DFT results

FePdCo2 (No. 139) was studied in WC, where its electronic DOS in a window of about ±0.2 eV centered on the Fermi energy equals 1.006 states/eV per atom, its mean Fermi speed equals 3.134 10⁵ m/s, its near-EF spin polarization equals -70.59 % and its largest atomic spin magnetic moment equals 2.793 Bohr magnetons.
AuBSe2 (P3m1) (-4.5% biaxial strain in the (0001) plane, other dimensions held) was studied in WC, where its electronic DOS in a window of about ±0.2 eV centered on the Fermi energy equals 0.211 states/eV per atom.